At the r²SCAN level, AlGaP2Te4Se4 [P1] (+0.5% uniaxial strain along [100]) shows a mean electron effective mass of 0.62 electron masses.

At the PBEsol level, hexagonal Sr<sub>9</sub>Te<sub>2</sub>SeC<sub>9</sub> [P-62m, No. 189] shows a mean electron effective mass of 1.24 electron masses.